Simulation summary

[r²SCAN] CrRh₅Ga₄ [Pmmm]: elastic constant C11 = 294 GPa, elastic constant C12 = 141 GPa, elastic constant C13 = 166 GPa, elastic constant C22 = 297 GPa, elastic constant C23 = 169 GPa, elastic constant C33 = 272 GPa
[r2SCAN+rVV10] C10H10CoN4O4 [P21/c]: elastic constant C11 = 62.8 GPa, elastic constant C12 = 21.9 GPa, elastic constant C13 = 41.3 GPa, elastic constant C22 = 62.6 GPa, elastic constant C23 = 26.8 GPa, elastic constant C33 = 62.0 GPa
[r²SCAN] PtCu2Au2 [Cmmm] (remark: elastically unstable): elastic constant C11 = 258 GPa, elastic constant C12 = 157 GPa, elastic constant C13 = 104 GPa, elastic constant C22 = 199 GPa, elastic constant C23 = 139 GPa, elastic constant C33 = 254 GPa
[r²SCAN] Ti₄V₂Mo₅ [P1̄]: elastic constant C44 = 50.6 GPa, elastic constant C55 = 65.0 GPa, elastic constant C66 = 67.0 GPa, elastic constant C14 = 3.8 GPa, elastic constant C15 = -1.6 GPa, elastic constant C16 = 5.3 GPa
[r2SCAN+rVV10] CsK₂Cu₃As₂ [R3̄m]: elastic constant C11 = 46.6 GPa, elastic constant C12 = 16.0 GPa, elastic constant C13 = 22.1 GPa, elastic constant C33 = 48.1 GPa, elastic constant C44 = 22.1 GPa, elastic constant C14 = -7.2 GPa
[r²SCAN] Au2GeP2 [C2/m]: elastic constant C44 = 17.8 GPa, elastic constant C55 = 40.6 GPa, elastic constant C66 = 13.6 GPa, elastic constant C15 = -19.9 GPa, elastic constant C25 = -7.3 GPa, elastic constant C35 = 4.3 GPa
[r2SCAN+rVV10] C₄H₁₀N₈NiS₂ [C2/c]: elastic constant C11 = 78.2 GPa, elastic constant C12 = 10.9 GPa, elastic constant C13 = 22.7 GPa, elastic constant C22 = 62.5 GPa, elastic constant C23 = 13.5 GPa, elastic constant C33 = 27.2 GPa
[r2SCAN+rVV10] Rb₂SbBr₆ (rubidium hexabromoantimonate(IV)) [Fm3̄m]: elastic constant C11 = 26.0 GPa, elastic constant C12 = 14.3 GPa, elastic constant C44 = 11.4 GPa